First-principles data

| Crystal | Space group | System | Method | Remark | Result |
|---|---|---|---|---|---|
| titanium diboride (TiB2) | P6/mmm | Pt substitutional on B | optB86b-vdW on r2SCAN geometries | not checked against measurements; may not be converged with the cell's size | solution energy of Pt relative to bulk Pt and bulk B 5.58 eV |
| hydroxylated m-HfO2(-111) with 2.3 terminal and 2.3 bridging OH groups per nm² | - | band of the bend of CH bonded to two C (mixed with the C-C stretch of CH bonded to two C; the 2nd highest in wavenumber of 9 such; one mode per cell) at the reacting site after the step OH* + aniline → NHPh* + H2O, A_cell = 1.3 nm² | rev-vdW-DF2 | such values missed their lab check in r2SCAN+rVV10; the product may have lower forms | harmonic vibrational wavenumber ν̃ 1435 cm-1 |
| gaseous Ba(C17H29)2(thf) (C17H29 has SMILES CC(C)(C)c1cc(C(C)(C)C)[c-](C(C)(C)C)c1) | - | corresponding to the crystal of space group P21/c with a primitive cell of 4 formula units | rev-vdW-DF2 | - | dipole moment μ 6.33 D; mean Ba–O bond distance 2.781 Å; mean Ba–C bond distance 3.013 Å |
| WN | Pm-3m | C trapped at a vacancy of W, C next to 5 W | DFT-r2SCAN | - | ħω_min of the three C normal modes (frozen host) 69 meV; ħω_2 of C in the frozen host (ω1 ≤ ω2 ≤ ω3) 92 meV; energy of the highest of the three local vibrational modes of C in a frozen host lattice 92 meV |
| copper (Cu) | Fm-3m | Rh diffusion by exchange with a vacancy, substituting for Cu, as a complex with a vacant Cu site | PBEsol on r2SCAN geometries | not checked against measurements | migration barrier in all three dimensions 1.29 eV; highest saddle-point energy for solute jumps, relative to the most stable solute–vacancy pair 1.29 eV; Eb(solute–vacancy), with Eb > 0 for attraction -0.01 eV |
| reactant complex of the gas-phase oxidative addition Rh(MeCp) + SiHCl3 → RhH(SiCl3)(MeCp) | - | triplet state | ωB97X-D3(BJ) | - | net unpaired spin population on the atoms from the first reactant 1.85 |
| gaseous Mg(OH)(acac) | - | name: (acetylacetonato)(hydroxo)magnesium | G0W0@ωB97X-D3(BJ)//ωB97X-D3(BJ) | - | binding energy of occupied level 1 counted down from the HOMO, degenerate levels counted once 9.1 eV |
| Pd-for-Ta substitution in amorphous Ta75Si25 | - | site-averaged | DFT-r2SCAN | not checked against measurements; a learned potential made the glass; sites were chosen for an easy hop of the host's atom | binding energy to a neighboring Ta vacancy (positive = attractive) 0.19 eV; vacancy-mediated migration barrier into an adjacent Ta vacancy 0.71 eV; Ea(vacancy hop) − Ea(Ta self-hop), from barrier difference minus vacancy binding 0.04 eV |
| CH3C(CH2)CH3 adsorbed on the Ni (111) facet | - | - | rev-vdW-DF2 | this method missed its lab check | adsorption energy, with more negative values meaning stronger binding -1.11 eV; formation energy referenced to gas-phase CH4 and H2 2.18 eV |
| gaseous CrO2Et2 | - | name: diethyldioxochromium | CCSD(T)//ωB97X-D3(BJ) | not checked against measurements; a large triples correction | VEA 1.68 eV; anion vertical detachment energy 2.60 eV |
| F-terminated Si(100)-(2×1) (one F per dimer atom) | - | surface Si atom (bonded to F and Si, and to O and Ru of the adsorbate; 0.8 Å below the adsorbate-free surface's top heavy atom) beside reacted RuO4 (split into O2Ru (on Si) and 2 × O (on Si)), coverage 0.85 × 10¹⁴ cm⁻² | HSE06 ΔSCF on r2SCAN+rVV10 geometries | its lab check passed, but had no case like this; other products may be lower | Si 2p3/2 core-level binding energy (CLBE, from the surface's pre-adsorption vacuum level, aligned to one measured peak) 107.83 eV; XPS chemical shift of Si 2p3/2 from the substrate component 2.11 eV |
| Si-H bond of SiF3-H cleaved by HF with H3O⁺ in water | - | explicit solvation by 3 extra waters, 1 molar etchant in preassociated form, associative channel, distinct from the lowest channel identified | ωB97M-V/C-PCM//B3LYP-D4 | this method missed its lab check | activation free energy at 25 °C (largest rise from the reactants or any earlier minimum) 86.7 kJ mol⁻¹ |
| surface reaction CHCO_ads → CHC_ads + O_ads on single-crystal Rh(100) | - | - | optB88-vdW//rev-vdW-DF2 | not checked against measurements | reaction energy relative to isolated adsorbed species, without coadsorbate interactions -0.08 eV |
| AlH3···SiH3F product complex formed by gas-phase ligand exchange between AlH2F and SiH4 | - | singlet spin state | ωB97X-D3(BJ) | - | d(Si–F) for the bond formed by the reaction 1.66 Å; MBO(Si–F) for the bond formed during the reaction 0.83 |
| monolayer ZrOF2 in the NbOI2 structure | - | with the ferroelectric distortion removed, cell fully relaxed | r2SCAN+rVV10 | not checked against measurements; it has no polar well | relative energy (polar phase set to zero) 0.0 meV per 8-atom cell |
| rhombohedral bismuth(III) telluride | - | Ca substitutional on Bi | r2SCAN+rVV10 | - | Bader charge of the Ca atom in charge state -1 1.45 e |
| reaction Ir(MeCp)(cod)* → Ir(cod)* + (MeCp)* on Ir(211) precovered with 5.5 H per nm² | - | 1.82 nm² cell, cod: 1,5-cyclooctadiene | harmonic transition-state theory on rev-vdW-DF2 | this method missed its lab check on clean surfaces' barriers; an adsorbate's ring lies on the surface, and has nearly left its metal; may be too fast, as any rise to the separated fragments isn't counted | log10 kf(200 °C) in s⁻¹ 12.3; log10 kf(300 °C) in s⁻¹ 12.3; log10 kf(400 °C) in s⁻¹ 12.3 |
| gaseous TaCl4(Me-amd) | - | name: tetrachloro(N,N'-dimethylacetamidinato)tantalum | ωB97X-D3(BJ) | - | narrowest Cl–Ta–N angle 88 deg; maximum Cl-Ta-N angle 153 deg; angle N-Ta-N 61 deg |
| InP | F-43m | ordered alloy with Mg on 1 of 8 In sites, neutral In7MgP8 cell of symmetry F-43m, in shear on (111) along [11-2], other stresses relaxed | RPBE | - | true (Cauchy) shear stress when sheared by 1.4% 0.24 GPa; true (Cauchy) shear stress when sheared by 3.5% 0.60 GPa; true (Cauchy) shear stress when sheared by 7% 1.17 GPa; true (Cauchy) shear stress when sheared by 10.5% 1.70 GPa; true (Cauchy) shear stress when sheared by 14% 2.17 GPa; true (Cauchy) shear stress when sheared by 17.5% 2.58 GPa |
| ZnO (P63mc) with As on 6.25% of the Zn sites (2.6×10²¹ cm⁻³) | - | periodic array of neutral dopants, at the undoped r2SCAN lattice, site symmetry m, no spin-orbit coupling | DFT-r2SCAN | not checked against measurements | retained spectral weight (unfolded band, Fermi surface) 62 %; contribution of arsenic orbitals to the band on the Fermi surface (FS) 7.0 %; projected weight of the undoped band on the atom to be replaced, at the Fermi surface 2.6 % |
| aqueous [Ga(C3H2O4)2(H2O)2]⁻ + C3H2O4²⁻ ⇌ [Ga(C3H2O4)3]³⁻ + 2 H2O | - | ligand, in any protonation state: malonate | PBE0-D3(BJ)/SMD//B3LYP-D4 with no outer waters | the same calculation in ωB97M-V/SMD missed its lab check; the method's mean absolute error on like measurements is 10.0 log units | log10 of the complex formation constant at 25 °C 12.1 |
| layered hexagonal GaN co-doped with 4.17 cat% Sr and 4.17 cat% Ge, held flat | - | no applied stress, one SQS realization with cell contents Ga44Sr2Ge2N48 | DFT-r2SCAN | not checked against measurements | unit-cell parameter a 3.341 Å; c 4.757 Å |
| reactant complex of the gas-phase protolysis Ir(acac)(cod) + HCOOH → Ir(HCOO)(cod) + Hacac | - | singlet; Hacac: acetylacetone (enol), acac: acetylacetonate, cod: 1,5-cyclooctadiene | r2SCAN-D4//ωB97X-D3(BJ) | not checked against measurements | H − H(separated reactants) at 298 K -37.4 kJ mol⁻¹ |
| polar Pca2_1 Hf0.5Zr0.5O2(001) slab between the (110) faces of two molybdenum electrodes shorted together | - | 8 cation planes, ordered alloy film, bcc Mo strained in-plane to the film, monodomain with abrupt interfaces, P from cubic fluorite, top electrode's first atomic layer swapped entirely for Nb, down-polarized (away from the top interface) | HSE06 band edges on the r2SCAN+rVV10 line-up | this method missed its lab check | Φn (P pointing away from the interface) 1.47 eV; electron SBH at the interface on the head side of the polarization vector 2.05 eV; Φp (P pointing away from the interface) 4.30 eV; Schottky barrier for holes ΦBp (P toward the contact) 3.72 eV |